{"formula": "(001)-oriented polar orthorhombic ZrO2 (space group Pca2_1) between short-circuited (110)-oriented molybdenum electrodes", "case": "8 cation planes thick, bcc Mo strained to fit the film, abrupt single-domain model, polarization counted from cubic fluorite, polarized from bottom to top, with one O moved from the film's outermost layer into the electrode at the top interface, one per 80 Å², neutral cell, planes counted from the interface that the polarization points away from", "xc": "r²SCAN+rVV10", "remark": "not checked against measurements", "defect-induced band shift relative to the Fermi level in cation plane 7 [eV]": 0.07, "defect-induced band shift relative to the Fermi level in cation plane 8 [eV]": 0.05}
{"formula": "wurtzite AlN(0001) film sandwiched between two Al(111) electrodes under short-circuit boundary conditions", "case": "8 cation planes thick, fcc Al strained to fit the film, abrupt single-domain model, polarized from bottom to top, with one N vacancy in the outermost layer at the top interface, one per 58 Å², neutral cell, planes counted from the interface that the polarization points away from", "xc": "r²SCAN+rVV10", "remark": "not checked against measurements; an electrode reconstructed", "defect-induced band shift relative to the Fermi level in cation plane 7 [eV]": -0.15, "defect-induced band shift relative to the Fermi level in cation plane 8 [eV]": -0.18}